Crystal	Space group	Case	Theory	Remark	Result
LiScTe2	P-3m1	-	r²SCAN	-	volume 26.0 Å³/atom
ScRhSb	F-43m, cubic	(210) facet	r²SCAN	-	surface energy 1.39 J/m2
Ca<sub>2</sub>La<sub>3</sub>Ge<sub>3</sub>	P6<sub>3</sub>/mcm, hexagonal	(11-20) facet	r²SCAN	-	work function 2.68 eV
Fe3Sn4	C2/m	(311) surface	RPBE	-	surface energy 0.79 J/m2
Zr<sub>2</sub>TcCo	Fm-3m, cubic	(110) facet	RPBE	-	adsorption energy of C by RPBE 0.83 eV; adsorption energy of CH3 by RPBE 0.09 eV; adsorption energy of C less that of CH3 by RPBE 0.74 eV
Ba<sub>2</sub>CuSn<sub>3</sub>	Fmmm, orthorhombic	(111) facet	r²SCAN	on (111), next to Ba and Cu	barrier to splitting adsorbed H2 in r2SCAN 0.18 eV; barrier to splitting gaseous H2 in r2SCAN 0.05 eV; transition-state energy for splitting H2 in r2SCAN 0.05 eV
BaPd<sub>2</sub>Cd<sub>3</sub>	P6/mmm, hexagonal	neutral vacancy on the barium sublattice, μ_Ba at the Ba-rich limit	r²SCAN+rVV10	-	formation energy 2.93 eV
CaGd<sub>7</sub>Ni<sub>8</sub>O<sub>16</sub>	P-1, triclinic	-	HSE	-	volume 16.1 Å³/atom